First-principles data

When Fd$\bar{3}$m YRh$_{2}$(110)/F$\bar{4}$3m GaP(110) is calculated with r2SCAN+rVV10, the closest atomic contact across the interface is 2.27 Å and the interface dipole potential is -0.649 eV.
We ran r2SCAN+rVV10 on I4/m Hf$_{5}$Te$_{4}$(110)/Fm$\bar{3}$m Na$_{2}$O(110) and found that its closest atomic contact across the interface is 1.96 Å and its interface dipole potential is 2.09 eV.